As in place of one Al atom 4.2 Å below the Al/Ru-terminated RuAl(110) surface | BEEF-vdW on rescaled rev-vdW-DF2 geometries (remark: the same calculation in rev-vdW-DF2 missed its lab check on pure metals) | substitutional impurity formation energy (μ_As set by gaseous AsH$_{3}$ minus 3/2 H$_{2}$, μ_Al by bulk solid Al): -0.02 eV
H in place of one Rh atom 2.2 Å below the Rh(111) surface, H sits at the side of the vacancy, whose formation is included | rev-vdW-DF2 (remark: this method missed its lab check on pure metals) | substitution energy (H taken from gaseous ½ H2, Rh returned to solid Rh): 1.49 eV | E$_{seg}$ (vs. equivalent site 4.3 Å deep, negative when this site is preferred): -0.47 eV
F in place of one Si atom 4.4 Å below the Si-terminated tetragonal MoSi2(112) surface | RPBE on rescaled rev-vdW-DF2 geometries (remark: the same calculation in rev-vdW-DF2 missed its lab check on pure metals) | incorporation energy of F in place of Si (F supplied by gaseous HF minus ½ H$_{2}$, displaced atom going to crystalline Si): 3.76 eV
Sb in place of one Ni atom 0.3 Å below the Ni/Si-terminated NiSi(111) surface, axes b < a < c, Sb relaxes off the site | RPBE on rescaled rev-vdW-DF2 geometries (remark: the same calculation in rev-vdW-DF2 missed its lab check on pure metals) | incorporation energy of Sb in place of Ni (Sb supplied by gaseous SbH$_{3}$ minus 3/2 H$_{2}$, removed atom added to the ferromagnetic Ni crystal): -0.53 eV
Ga in place of one Si atom 2.5 Å below the Si-terminated tetragonal WSi2(112) surface | r2SCAN+rVV10 on rescaled rev-vdW-DF2 geometries (remark: the same calculation in rev-vdW-DF2 missed its lab check on pure metals) | substitutional impurity formation energy (μ_Ga set by gaseous GaH$_{3}$ minus 3/2 H$_{2}$, μ_Si by bulk solid Si): -0.89 eV | E$_{seg}$ (vs. equivalent site 4.4 Å deep, negative when this site is preferred): 0.07 eV
N-doped Mo(111) (one substitutional dopant, site 5.2 Å below the surface), N does not stay on-site when relaxed | r2SCAN+rVV10 on rescaled rev-vdW-DF2 geometries (remark: the same calculation in rev-vdW-DF2 missed its lab check on pure metals) | substitutional impurity formation energy (μ_N set by gaseous NH$_{3}$ minus 3/2 H$_{2}$, μ_Mo by bulk solid Mo): 2.75 eV
single S-for-W substitution in the uppermost atomic plane of W(100), S does not stay on-site when relaxed | r2SCAN+rVV10 on rescaled rev-vdW-DF2 geometries (remark: the same calculation in rev-vdW-DF2 missed its lab check on pure metals; metastable, as the impurity lies over 1 eV lower away from the site) | S_W defect formation energy with chemical potentials from gas-phase H$_{2}$S minus H$_{2}$ for S and the elemental solid for W: -1.97 eV | E$_{seg}$ (vs. equivalent site 4.6 Å deep, negative when this site is preferred): -5.19 eV
Si-terminated CoSi$_{2}$(111) surface with one Si atom at 4.5 Å depth replaced by Ge | BEEF-vdW on rescaled rev-vdW-DF2 geometries (remark: the same calculation in rev-vdW-DF2 missed its lab check on pure metals; the thin clean slab is slightly more stable with its upper planes slid) | substitution energy of Ge for Si relative to bulk Ge and bulk Si: 0.75 eV | E$_{seg}$ (vs. equivalent site 6.1 Å deep, negative when this site is preferred): 0.00 eV